Computed values

Crystal, Symmetry, Case, Functional, Result
Pt5Pb, Cmmm, at the lattice parameters of Pt5Ga, DFT (LDA), electronic density of states near the Fermi level (within about 0.2 eV) 0.853 states/eV per atom
Os6AlSi, P4/mmm, -, DFT-PBEsol, electronic density of states near the Fermi level (within about 0.2 eV) 1.446 states/eV per atom
TaTi2Al4, I4/mmm, -, hybrid DFT (HSE06), electronic density of states near the Fermi level (within about 0.2 eV) 0.371 states/eV per atom
NiWP2, P6_3/mmc, -, hybrid DFT (HSE06), electronic density of states near the Fermi level (within about 0.2 eV) 0.185 states/eV per atom
Ni2In, Fd-3m, at the lattice parameters of Cu2In, PBEsol+SOC, electronic density of states near the Fermi level (within about 0.2 eV) 1.446 states/eV per atom; maximum site-projected spin moment 0.001 μ_B
TaNb5, C2/m, -, DFT-PBEsol, "electronic density of states near the Fermi level (within about 0.2 eV) 1.443 states/eV per atom; Hill shear modulus 38.07 GPa; Young's modulus (Voigt–Reuss–Hill average) 106.9 GPa; Poisson's ratio (Voigt–Reuss–Hill average) 0.404; longitudinal sound velocity vl (polycrystalline) 4.825 km/s; speed of sound (shear waves, polycrystal) 1.934 km/s"
In5NAs4, R3m, -, BEEF-vdW, electronic density of states near the Fermi level (within about 0.2 eV) 0.104 states/eV per atom
Si2S3, R-3m, -, rVV10, electronic density of states near the Fermi level (within about 0.2 eV) 0.247 states/eV per atom